DFT results

## C$_{2}$HfZr in R-3m, no. 166
optB88-vdW results
density of states within about 0.2 eV of the Fermi energy: 0.146 states/eV per atom

## WMoS2Se2 in P3m1, +1.5% biaxial strain in the (0001) plane, other dimensions held
PBE+D3(BJ) results
remark: doubtful
conduction-band effective mass: 0.62 mₑ